First-principles data

cubic MnPd7 (space group #225) | HSE06 (remark: not the ground state) | magnetic moment per atom: 0.86 μB/atom